Simulation summary

## Ta$_{2}$TiC$_{3}$ in I4/mmm
DFT (r2SCAN) results
bulk modulus: 313 GPa

## ScAgCuZn in F-43m
hybrid DFT (HSE06) results
lowest zone-center optical phonon frequency (negative if imaginary): 95.42 cm⁻¹

## Pb$_{5}$C$_{2}$Ge$_{3}$ in Cm
hybrid DFT (HSE06) results
calculated band gap E$_{g}$: 0.00 eV

## In$_{2}$ZrF$_{6}$ in C2/m
r2SCAN+SOC results
cell volume per atom: 19.3 A^3/atom

## LaYO$_{2}$ in R$\bar{3}$m
DFT-PBEsol results
lowest zone-center optical phonon frequency (negative if imaginary): 93.87 cm⁻¹

## RhSn$_{2}$ in Fm$\bar{3}$m
mBEEF results
N(E) within ~0.2 eV of E$_{F}$: 0.362 states/eV per atom
⟨v$_{F}$⟩: 8.919 10⁵ m/s

## TaNb$_{2}$Sb$_{3}$ in I4$_{1}$md
MACE-MPA-0 (machine-learned potential) results
ΔE$_{f}$: -0.06 eV atom⁻¹

## Zr$_{2}$AgCu in P4/mmm
hybrid DFT (HSE06) results
ΔE$_{f}$: 0.03 eV atom⁻¹